First-principles data

r²SCAN+rVV10 run on Ra2HgO2Br2 (space group C2/m) finished: field gradient Vzz (Br) = -1.15 ×10²¹ V/m², field gradient's asymmetry (Br) = 0.73, quadrupole coupling size (Br) = 8.61 MHz, highest NQR line (Br) = 4.68 MHz
r²SCAN run on monoclinic strontium gadolinium ruthenium oxide (Sr2GdRuO6) (space group P2_1/c, no. 14) finished: field gradient Vzz (Sr) = -4.45 ×10²¹ V/m², field gradient's asymmetry (Sr) = 0.43, quadrupole coupling size (Sr) = 32.8 MHz, highest NQR line (Sr) = 5.38 MHz, field gradient Vzz (Gd) = 2.17 ×10²¹ V/m², field gradient's asymmetry (Gd) = 0.50
r²SCAN run on triclinic lanthanum tin carbide (La3SnC) (space group P-1, no. 2) finished: field gradient Vzz (Sn) = -7.81 ×10²¹ V/m², field gradient's asymmetry (Sn) = 0.68, field gradient Vzz (C) = -2.09 ×10²¹ V/m², field gradient's asymmetry (C) = 0.21
r²SCAN run on monoclinic BaTiO3 (barium titanate) (space group C2/c, no. 15) finished: field gradient Vzz (Ti) = -3.61 ×10²¹ V/m², field gradient's asymmetry (Ti) = 0.88, quadrupole coupling size (Ti) = 21.6 MHz, highest NQR line (Ti) = 4.24 MHz
r²SCAN run on rhombohedral copper manganese indium sulfide (CuMnIn4S8) (space group R3m, no. 160) finished: field gradient Vzz (Cu) = -0.15 ×10²¹ V/m², field gradient's asymmetry (Cu) = 0.00, quadrupole coupling size (Cu) = 0.777 MHz, highest NQR line (Cu) = 0.388 MHz, field gradient Vzz (Mn) = 0.76 ×10²¹ V/m², field gradient's asymmetry (Mn) = 0.00
r²SCAN+rVV10 run on rhombohedral gold bismuth telluride (AuBi2Te) (space group R-3m, no. 166) finished: field gradient Vzz (Bi) = 15.9 ×10²¹ V/m², field gradient's asymmetry (Bi) = 0.00, quadrupole coupling size (Bi) = 162 MHz, highest NQR line (Bi) = 27.0 MHz, field gradient Vzz (Te) = 9.72 ×10²¹ V/m², field gradient's asymmetry (Te) = 0.00
r²SCAN run on rhombohedral ZnAlAsSe (space group R3m, no. 160) finished: field gradient Vzz (Zn) = -3.54 ×10²¹ V/m², field gradient's asymmetry (Zn) = 0.00, quadrupole coupling size (Zn) = 10.5 MHz, highest NQR line (Zn) = 3.14 MHz, field gradient Vzz (Al) = 1.61 ×10²¹ V/m², field gradient's asymmetry (Al) = 0.00
r²SCAN run on monoclinic sodium scandium tungsten oxide (NaScW2O8) (space group P2/c, no. 13) finished: field gradient Vzz (Na) = -0.71 ×10²¹ V/m², field gradient's asymmetry (Na) = 0.08, quadrupole coupling size (Na) = 1.78 MHz, highest NQR line (Na) = 0.893 MHz, field gradient Vzz (Sc) = 2.61 ×10²¹ V/m², field gradient's asymmetry (Sc) = 0.80
r²SCAN run on hexagonal ZrIrGa intermetallic (space group P-62m, no. 189) finished: field gradient Vzz (Zr) = 3.40 ×10²¹ V/m², field gradient's asymmetry (Zr) = 0.50, quadrupole coupling size (Zr) = 14.5 MHz, highest NQR line (Zr) = 4.16 MHz, field gradient Vzz (Ga) = 3.28 ×10²¹ V/m², field gradient's asymmetry (Ga) = 0.17
r²SCAN run on Zr5BN4 (space group I4/m) finished: field gradient Vzz (B) = 0.43 ×10²¹ V/m², field gradient's asymmetry (B) = 0.00, quadrupole coupling size (B) = 0.423 MHz, highest NQR line (B) = 0.212 MHz, field gradient Vzz (N) = 0.49 ×10²¹ V/m², field gradient's asymmetry (N) = 0.31
r²SCAN+rVV10 run on orthorhombic barium silver arsenide (Ba2AgAs3) (space group Fmmm, no. 69) finished: field gradient Vzz (Ag) = 12.5 ×10²¹ V/m², field gradient's asymmetry (Ag) = 0.80
r²SCAN+rVV10 run on triclinic NbSeSBr2 (space group P-1, no. 2) finished: field gradient Vzz (Nb) = 7.85 ×10²¹ V/m², field gradient's asymmetry (Nb) = 0.17, quadrupole coupling size (Nb) = 60.7 MHz, highest NQR line (Nb) = 10.1 MHz, field gradient Vzz (Se) = 42.5 ×10²¹ V/m², field gradient's asymmetry (Se) = 0.26
r²SCAN run on monoclinic Y6C2AsS3 (space group C2/m, no. 12) finished: field gradient Vzz (C) = -0.34 ×10²¹ V/m², field gradient's asymmetry (C) = 0.81, field gradient Vzz (As) = 1.54 ×10²¹ V/m², field gradient's asymmetry (As) = 0.37, quadrupole coupling size (As) = 11.6 MHz, highest NQR line (As) = 5.93 MHz
r²SCAN run on Ti3Mn2Ag (space group P4/mmm) finished: field gradient Vzz (Mn) = 2.43 ×10²¹ V/m², field gradient's asymmetry (Mn) = 0.00, quadrupole coupling size (Mn) = 19.4 MHz, highest NQR line (Mn) = 5.81 MHz, field gradient Vzz (Ag) = -7.83 ×10²¹ V/m², field gradient's asymmetry (Ag) = 0.00
r²SCAN+U run on monoclinic Cu2CoSiO5 (space group C2/m, no. 12) finished: field gradient Vzz (Co) = 9.00 ×10²¹ V/m², field gradient's asymmetry (Co) = 0.18, quadrupole coupling size (Co) = 91.4 MHz, highest NQR line (Co) = 19.5 MHz, field gradient Vzz (Si) = -2.08 ×10²¹ V/m², field gradient's asymmetry (Si) = 0.91
r²SCAN run on Sr2Sb2O2Se3 (space group C2/m) finished: field gradient Vzz (Sr) = 3.67 ×10²¹ V/m², field gradient's asymmetry (Sr) = 0.93, quadrupole coupling size (Sr) = 27.0 MHz, highest NQR line (Sr) = 4.18 MHz, field gradient Vzz (Sb) = -22.3 ×10²¹ V/m², field gradient's asymmetry (Sb) = 0.07